rutile TiO$_2$ in P4$_2$/mnm, no. 136, Co$_{\mathrm{Ti}}$, charge 0, spin 1/2, about C1 symmetry, nucleus: Co with 6 O at 1.85 to 1.91 Å, part of the defect and with the most spin by DD-PBE0 on HSE06 geometries (remark: not checked against measurements; a lower, rearranged state exists) => quadrupolar coupling constant C$_Q$ of ⁵⁹Co -123 MHz